DFT-PBE run on HfGeN2 [No. 123] finished: volume = 11.9 Å³ per atom